Computed values

## surface-fluorinated monoclinic HfO2(-111) (F coverage: 18.3 atoms/nm²), ligand transfer F* + HCOOH → HCOO* + HF, which hands HCOO to a top Hf atom (originally bonded to 5 F and 3 O), lateral cell area of 1.31 nm²
HSE06-D3(BJ)//r2SCAN+rVV10 results
remark: r2SCAN+rVV10 missed its lab check on barriers; the product has a lower form; the saddle may be that of another motion; the starting site has a lower form; the surface is metastable, as it has a lower form
E_a,overall (largest rise from any state to a later one, incl. desorption): 1.75 eV

## Cl-terminated Si(001)-(2×1) with rebonded SB steps, reaction PH3(g) + Cl* → PH2* + HCl(g) (exchange with a surface group; the two bonds swap partners) at a surface Si atom that is rebonded to a step, 4.73 nm² slab cell
r2SCAN+rVV10 results
remark: not checked against measurements; a higher saddle may lie on the way; includes a rearrangement after desorption; the saddle covers only a later part of the step
E_a,overall incl. desorption (largest energy increase from any state to a later one): 0.97 eV

## Si(001) surface with a 2×1 surface unit cell and H termination, reaction Cl(g) + H* → HCl(g) (abstraction by a radical) at a surface Ge atom next to Si, 2.36 nm² slab cell
rev-vdW-DF2//r2SCAN+rVV10 results
remark: r2SCAN+rVV10 missed its lab check on barriers; no saddle was found
E_a,overall incl. desorption (largest energy increase from any state to a later one): 0.22 eV

## inward diffusion of C at the Al/Rh-terminated RhAl(110) surface, 1.3 C atoms/nm², from its most stable site on the surface to that up to 2.15 Å deep
rev-vdW-DF2 results
remark: not checked against measurements; a lower route may have been missed
overall barrier height excluding zero-point energy: 1.00 eV
ZPE(TS) − ZPE(IS): -0.01 eV
kinetic prefactor (300 °C): 3.7e+12 s⁻¹

## inward diffusion of O at the stepped Ir(211) surface, the most weakly bound atom of an adsorbed layer of 9.6 O atoms/nm² (7 per cell), with the others left on the surface, from its most stable site on the surface to that up to 2.15 Å deep
r2SCAN+rVV10 on rescaled rev-vdW-DF2 geometries results
remark: not checked against measurements; the saddle leads to a state with another adatom moved
overall barrier height excluding zero-point energy: 1.85 eV

## near-surface H out-diffusion in Rh(111), 1.8 H nm⁻², initial state: lowest-energy site 2.15–4.3 Å deep, final state: lowest-energy site ≤ 2.15 Å deep
rev-vdW-DF2 results
overall barrier height excluding zero-point energy: 0.47 eV
ZPE(TS) − ZPE(IS): 0.09 eV
kinetic prefactor (300 °C): 6e+12 s⁻¹

## Ru(0001) with a terrace Cl coverage of 6.0 nm⁻², etch step *RuO + *Cl → RuOCl(g) (the Ru is an adatom, and takes Cl from the terrace), lateral cell area of 1.01 nm²
r2SCAN+rVV10 results
remark: not checked against measurements; a structure isn't fully relaxed; other bonds change too; the open-shell product is less sure; the product is barely a minimum
E_a,overall (largest rise from any state to a later one, incl. desorption): 4.25 eV

## inward diffusion of O at the Al-terminated Al3Ti(110) surface, 1.4 O atoms/nm², from its most stable site on the surface to that up to 2.15 Å deep
BEEF-vdW on rescaled rev-vdW-DF2 geometries results
remark: not checked against measurements
overall barrier height excluding zero-point energy: 1.88 eV

## Mo(110) with 3.6 F per nm² on its terrace, etch step *MoO + *F → MoOF(g) (the Mo is an adatom, and takes F from the terrace), 1.12 nm² cell
RPBE//r2SCAN+rVV10 results
remark: not checked against measurements; the open-shell product is less sure
E_a,overall (largest rise from any state to a later one, incl. desorption): 4.04 eV

## α-cristobalite SiO2(101) with 4.9 Q3 silanols (single Si-OH) per nm², reaction O-SiMe2(NMe2)* + OH → O-SiMe(NMe2)(CH2)* + H2O (hydrogen abstraction by a radical; following O-H* + SiMe2(NMe2)2 → O-SiMe2(NMe2)* + HNMe2; the grafted Si is bonded to one O of the surface), 1.63 nm² slab cell
HSE06-D3(BJ)//r2SCAN+rVV10 results
remark: not checked against measurements; no saddle was found
E_a,overall incl. desorption (largest energy increase from any state to a later one): 0.14 eV

## near-surface H out-diffusion in Pd(100), 1.6 H atoms/nm², from the most stable subsurface site within 2.15 Å of the surface to the most stable surface site
rev-vdW-DF2 results
overall barrier height excluding zero-point energy: 0.03 eV
ZPE(TS) − ZPE(IS): -0.02 eV
kinetic prefactor (300 °C): 9.5e+12 s⁻¹

## unpassivated MgO(100) surface, etch step *OH + *OH → *O + H2O(g) (H2O forming from OH and a neighbouring OH; once the site has reacted with 2 HF), periodic slab with a lateral area of 1.41 nm²
HSE06-D3(BJ)//r2SCAN+rVV10 results
remark: not checked against measurements; a better way to the gas may need less; a higher saddle may lie on the way; the initial surface may have a lower form; the saddle covers only a later part of the step
effective activation energy E_a,eff (largest rise from any state to any subsequent state, desorption included): 1.49 eV

## α-AlF3(01-12) with one extra AlF3 formula unit, ligand transfer F* + SiCl4 → Cl* + SiFCl3, which hands Cl to the added Al atom (originally bonded to 5 F), lateral cell area of 1.92 nm²
rev-vdW-DF2//r2SCAN+rVV10 results
remark: r2SCAN+rVV10 missed its lab check on barriers; a higher saddle may lie on the way; the barrier may be largely the molecule's release from another site; the product has a lower form
E_a,overall (largest rise from any state to a later one, incl. desorption): 1.20 eV

## H-covered Si0.5Ge0.5(100) surface (2×1, 1 H on each dimer atom), etch step (*Ge)2(*SiH)GeH + O(g) → (*Ge)2(*SiH)Ge• + OH(g) (O• taking H), periodic slab with a lateral area of 1.22 nm²
HSE06-D3(BJ)//r2SCAN+rVV10 results
remark: this method missed its lab check on barriers; a spin crossing wasn't calculated; a structure isn't fully relaxed; no saddle was found; one random arrangement of the alloy; other bonds change too; semilocal DFT tends to lower or remove radicals' barriers
effective activation energy E_a,eff (largest rise from any state to any subsequent state, desorption included): 2.23 eV

## near-surface F out-diffusion in Al(111), 2.0 F atoms/nm², from the most stable subsurface site within 2.15 Å of the surface to the most stable surface site
rev-vdW-DF2 results
remark: not checked against measurements
overall barrier height excluding zero-point energy: 0.31 eV
ZPE(TS) − ZPE(IS): -0.01 eV
kinetic prefactor (300 °C): 3.5e+12 s⁻¹

## inward migration of hydrogen at the Al/Ni-terminated (110) surface of NiAl, θ_H = 1.4 atoms/nm², lowest surface minimum → lowest subsurface minimum ≤ 2.15 Å deep
RPBE on rescaled rev-vdW-DF2 geometries results
remark: not checked against measurements
overall barrier height excluding zero-point energy: 1.25 eV

## MgCl2(10-14), ligand transfer Cl* + H(Me2amd) → Me2amd* + HCl (Me2amd = N,N'-dimethylacetamidinate), which hands Me2amd to a top Mg atom (originally bonded to 5 Cl), 1.56 nm² cell
rev-vdW-DF2//r2SCAN+rVV10 results
remark: r2SCAN+rVV10 missed its lab check on barriers; a lower path may exist; the product has a lower form; the saddle may be that of another motion
E_a,overall (largest rise from any state to a later one, incl. desorption): 2.31 eV

## H-covered 4H-SiC(000-1) with bilayer steps, reaction NH2(g) + H* → NH3(g) (abstraction by a radical) at a surface Si atom at a step's edge, 2.62 nm² cell
ωB97M-V//r2SCAN+rVV10 with a CCSD(T) cluster correction results
remark: r2SCAN+rVV10 missed its lab check on barriers; no saddle was found
E_a,overall incl. desorption (largest energy increase from any state to a later one): 0.24 eV

## diffusion of subsurface H toward the Si-terminated C54-TiSi2(111) surface, axes a < b < c, the most weakly bound atom of an adsorbed layer of 10.3 H atoms/nm² (7 per cell), with the others left on the surface, from its most stable site up to 2.15 Å deep to that on the surface
BEEF-vdW on rescaled rev-vdW-DF2 geometries results
remark: not checked against measurements; the clean surface is partly reconstructed; the shallow and deep sites lie at nearly one depth; the layer reconstructs the surface, and other reconstructions may be lower
overall barrier height excluding zero-point energy: 0.44 eV

## Ti(0001) with a terrace F coverage of 0.8 nm⁻², etch step *TiF + *F → TiF2(g) (the Ti is an adatom, and takes F from the terrace), lateral cell area of 1.19 nm²
RPBE//r2SCAN+rVV10 results
remark: not checked against measurements; a higher saddle may lie on the way; its electronic state is in doubt; r2SCAN+rVV10's magnetism here may be an artefact; the open-shell product is less sure
E_a,overall (largest rise from any state to a later one, incl. desorption): 3.27 eV

## Co(0001) with 1.2 I per nm² on its terrace, etch step *Co + *I → CoI(g) (the Co is an adatom, and takes I from the terrace), 0.84 nm² cell
rev-vdW-DF2//r2SCAN+rVV10 results
remark: not checked against measurements; a higher saddle may lie on the way; the open-shell product is less sure
E_a,overall (largest rise from any state to a later one, incl. desorption): 4.22 eV

## fluorinated monoclinic ZrO2(-111), with 18.0 F per nm², ligand transfer F* + HBr → Br* + HF, which hands Br to a top Zr atom (originally bonded to 5 F and 3 O), 1.33 nm² cell
ωB97M-V//r2SCAN+rVV10 results
remark: r2SCAN+rVV10 missed its lab check on barriers; a higher saddle may lie on the way; no saddle was found; the ligand ends on another atom; the starting site has a lower form; the surface is metastable, as it has a lower form
E_a,overall (largest rise from any state to a later one, incl. desorption): 0.67 eV

## inward migration of hydrogen at the Ni/Si-terminated (111) surface of NiSi, axes b < a < c, 1.3 H atoms/nm², from its most stable site up to 2.15 Å deep to that 2.15 to 4.3 Å deep
RPBE on rescaled rev-vdW-DF2 geometries results
remark: not checked against measurements
overall barrier height excluding zero-point energy: 0.39 eV

## Pt(111) with a terrace F coverage of 3.7 nm⁻², etch step *PtF + *F → PtF2(g) (the Pt is an adatom, and takes F from the terrace), lateral cell area of 1.07 nm²
r2SCAN+rVV10 results
remark: not checked against measurements; a higher saddle may lie on the way; its electronic state is in doubt; the open-shell product is less sure
E_a,overall (largest rise from any state to a later one, incl. desorption): 2.68 eV

## β-Si3N4(0001) terminated with 6.0 NH2 and 6.0 NH groups per nm², reaction N-H* + Mo(NtBu)2(NMe2)2 → N-Mo(NtBu)2(NMe2)* + HNMe2 (first ligand exchange), 1.50 nm² slab cell
ωB97M-V//r2SCAN+rVV10 results
remark: r2SCAN+rVV10 missed its lab check on barriers; includes a rearrangement after desorption
E_a,overall incl. desorption (largest energy increase from any state to a later one): 0.93 eV

## near-surface N out-diffusion in W(110), 1.8 N nm⁻², initial state: lowest-energy site 2.15–4.3 Å deep, final state: lowest-energy site ≤ 2.15 Å deep
BEEF-vdW on rescaled rev-vdW-DF2 geometries results
overall barrier height excluding zero-point energy: 1.03 eV

## Cu(111) with 4.6 Br per nm² on its terrace, etch step *CuBr + *Br → CuBr2(g) (the Cu is an adatom, and takes Br from the terrace), 0.88 nm² cell
r2SCAN+rVV10 results
remark: not checked against measurements; the open-shell product is less sure; the saddle may be that of another motion
E_a,overall (largest rise from any state to a later one, incl. desorption): 3.41 eV

## H-covered InP(001)-2×2, reaction H(g) + H* → H2(g) (abstraction by a radical) at a surface P atom, each dimer carrying one hydrogen atom, supercell area 1.39 nm²
HSE06-D3(BJ)//r2SCAN+rVV10 results
remark: r2SCAN+rVV10 missed its lab check on barriers; no saddle was found
E_a,overall incl. desorption (largest energy increase from any state to a later one): 0.11 eV

## fluorinated α-Al2O3(0001), θ(F) = 15.3 nm⁻², ligand transfer F* + Al(CH3)3 → CH3* + AlF(CH3)2, which hands CH3 to a top Al atom (originally bonded to 3 O and 3 F), lateral cell area of 1.37 nm²
HSE06-D3(BJ)//r2SCAN+rVV10 results
remark: r2SCAN+rVV10 missed its lab check on barriers; a surface atom is also pulled from its site; the product has a lower form
E_a,overall (largest rise from any state to a later one, incl. desorption): 2.58 eV

## inward diffusion of O at the Si-terminated TaSi2(10-12) surface, 1.0 O atoms/nm², from its most stable site on the surface to that up to 2.15 Å deep
r2SCAN+rVV10 on rescaled rev-vdW-DF2 geometries results
remark: not checked against measurements; a lower route may have been missed
overall barrier height excluding zero-point energy: 3.35 eV

## inward diffusion of O at the Si-terminated MnP-type RhSi(011) surface, axes b < a < c, 1.3 O atoms/nm², from its most stable site on the surface to that up to 2.15 Å deep
BEEF-vdW on rescaled rev-vdW-DF2 geometries results
remark: not checked against measurements
overall barrier height excluding zero-point energy: 2.68 eV

## migration of atomic boron into the Al-terminated (001) face of θ-phase CuAl2, 1.4 B/nm², most stable site at depth ≤ 2.15 Å → most stable site at 2.15–4.3 Å depth
RPBE on rescaled rev-vdW-DF2 geometries results
remark: not checked against measurements
overall barrier height excluding zero-point energy: 0.33 eV